First-principles data

the gas-phase ion-pair formation e⁻ + Ti(OMe)4(AsH3) → Ti(OMe)3(AsH3)⁺ + OCH3⁻ + e⁻ by ωB97M-V//ωB97X-D3(BJ) (remark: not checked against measurements) => thermochemical threshold Eth(0 K) 7.85 eV
Na-substituted polar orthorhombic ZrO2 with Na on 6.25% of cation sites and 4.69% of the O sites vacant to compensate it, 0 GPa, Zr30Na2O61 quasirandom supercell, single configuration, single domain, 1-axis on the long axis, 3-axis on the polarization vector as defined from cubic fluorite by HSE06 (remark: not checked against measurements) => second-order elastic constant C11 316 GPa, second-order elastic constant C22 349 GPa, second-order elastic constant C33 358 GPa, second-order elastic constant C23 119 GPa, second-order elastic constant C13 95 GPa, second-order elastic constant C12 120 GPa
reaction cyclo[CCCHCHCHCH]* → cyclo[CCCCHCHCH]* + H* on Si/Ti-terminated C54-TiSi2(131) (axes a < b < c) by harmonic transition-state theory on rev-vdW-DF2 (remark: this method missed its lab check on barriers) => log₁₀ of the forward rate constant kf (s⁻¹) at 200 °C 1.4, log₁₀ of the forward rate constant kf (s⁻¹) at 300 °C 3.5, log₁₀ of the forward rate constant kf (s⁻¹) at 400 °C 5.0, log10 of the reverse rate constant in s⁻¹ at 300 °C, per site at unit coverages 7.5
N2H4/Ge(100)-(2×1) with OH and H on opposite ends of each dimer and every OH on the same side of the row, adsorbed without dissociation, 0.78/nm² by rev-vdW-DF2//r2SCAN+rVV10 (remark: not checked against measurements) => electronic adsorption energy ΔE_ads, exothermic negative -0.80 eV
bare tetragonal W2N(001), of the β-Mo2N type, etch step *NH + HCl(g) → Cl (on 2 W) + *NH-H (HCl splitting its H-Cl bond; once the site has reacted with 1 HCl), 1.46 nm² supercell by rev-vdW-DF2//r2SCAN+rVV10 (remark: not checked against measurements; a barrierless path may exist; a higher saddle may lie on the way; a lower path may exist; its electronic state is in doubt; the reference surface relaxed to a lower form; the saddle covers only a later part of the step; the surface is metastable, as it has a lower form) => activation barrier from the start of the path 1.55 eV, apparent activation barrier relative to the separated reactants -0.93 eV
a single Ru adatom on Au(111) under 3% of biaxial compression by transition-state theory on PBEsol with r2SCAN+rVV10's prefactor (remark: not checked against measurements; only a scale, as the barrier is under 3 kT) => single-path hopping rate in the most favorable direction at 25 °C 2.9e+11 s⁻¹, single-path hopping rate in the most favorable direction at 100 °C 4.6e+11 s⁻¹, single-path hopping rate in the most favorable direction at 250 °C 7.8e+11 s⁻¹, single-path hopping rate in the most favorable direction at 400 °C 1e+12 s⁻¹
bare GaAs(110), etch step *AsH + HBr(g) → Br (on 1 Ga) + *AsH-H (HBr splitting its H-Br bond; once the site has reacted with 1 HBr), 1.35 nm² cell by HSE06-D3(BJ)//r2SCAN+rVV10 (remark: not checked against measurements) => energy change on forming the product from the separated reactants -0.68 eV
wurtzite indium nitride (P63mc, #186), Li_In defect, each chemical potential set to the energy per atom of the pure element by r2SCAN with HSE06 band edges (remark: an unsure finite-size correction; not checked against measurements) => formation energy (EF = Eg/2) 1.89 eV, equilibrium charge state for a mid-gap Fermi level 2 e
zincblende zinc sulfide (F-43m, #216), Rh_Zn defect, each chemical potential set to the energy per atom of the pure element by rev-vdW-DF2 with HSE06 band edges (remark: not checked against measurements) => formation energy (EF = Eg/2) 2.87 eV, equilibrium charge state for a mid-gap Fermi level 0.00 e
clean (111) surface of rhodium, band of the C-C stretch of CH bonded to two C and Rh (mixed with the skeletal bend at Rh bonded to two C and 9 Rh; the 2nd highest in wavenumber of 3 such; one mode per cell) at the reacting site after the step RuCp2 → Ru(C5H5)* + C5H5*, 1.0 nm² surface cell by rev-vdW-DF2 (remark: not checked against measurements; the product may have lower forms) => absolute IR intensity A per cell (E-field perpendicular to the surface) 0.6 km/mol
ruthenium (Ru) (P63/mmc, #194), Si_Ru-O_i pair, supercell of 96 sites, pair distance 3.19 Å, 2 shared host neighbours, O with 4 neighbouring Ru by RPBE on rescaled r2SCAN geometries (remark: not checked against measurements; may not be converged with the k-mesh) => binding energy of the complex (positive if association is favoured) -0.028 eV
gaseous SbFCl2, name: dichlorofluoroantimony by binary-encounter-Bethe (BEB) theory on G0W0 levels//ωB97X-D3(BJ) (remark: not checked against measurements) => ⟨σ_ion v⟩ for Maxwellian electrons at kT_e = 2 eV 1.9e-16 m³/s, ⟨σ_ion v⟩ for Maxwellian electrons at kT_e = 3 eV 1.9e-15 m³/s, ⟨σ_ion v⟩ for Maxwellian electrons at kT_e = 5 eV 1.4e-14 m³/s, ⟨σ_ion v⟩ for Maxwellian electrons at kT_e = 10 eV 7.8e-14 m³/s
uncoated NiAl(110) substrate, ordered monolayer of the phosphonic acid C7H9O3P (R-PO(OH)2 → RPO3H* + ½ H2, R = benzyl), packing density 4.33 molecules/nm², 2 per supercell by r2SCAN+rVV10 on rev-vdW-DF2 geometries (remark: this kind of calculation missed its lab check; such changes were mostly too negative) => work function change upon coating -1.76 eV
reaction HfCp2(NH)Cl* → HfCp2Cl* + NH* on Hf/N-terminated HfN(100) by optB88-vdW//rev-vdW-DF2 (remark: the same calculation in rev-vdW-DF2 missed its lab check; a lower path, on which other bonds change too, may exist; the barrier may be too low, as DFT didn't follow the whole path; the barrier may be far too high, as the path may not begin at the reactant's lowest pose) => activation energy from the adsorbed reactant 2.01 eV
SiO2(101) surface (α-cristobalite) bearing 4.9 OH/nm² as single silanols, reaction O-Zr(NEtMe)3* + NH3 → O-Zr(NH2)(NEtMe)2* + HNEtMe (co-reactant's ligand exchange; following O-H* + Zr(NEtMe)4 → O-Zr(NEtMe)3* + HNEtMe; the grafted Zr is bonded to one O and one OH of the surface), 1.63 nm² supercell by rev-vdW-DF2//r2SCAN+rVV10 (remark: r2SCAN+rVV10 missed its lab check on barriers; a lower path may exist; the path ends above the lowest product, and the step's own rise may be far lower) => energetic span of the reaction path, desorption included (largest rise from any state to a later one) 1.28 eV
In-Ga-Zn oxide (amorphous, 10:1:1 metal atomic ratio), O atom (bonded to 3 In and 1 Zn; 2.71 Å from the defect) at an O vacancy holding one H (charge -1; as H on metal; the missing O was bonded to 4 In; nearest metals In at 1.7 Å, In at 1.9 Å, In at 2.6 Å, In at 2.6 Å and In at 4.0 Å) by r²SCAN (remark: such values missed their lab check; a learned potential made the glass; it may ionize in a larger cell; metals trap two of the electrons, and in HSE06 such forms are almost never as stable as charge +1) => electric quadrupole coupling constant C_Q of the O-17 nucleus 4.64 MHz, electric field gradient asymmetry parameter 0.40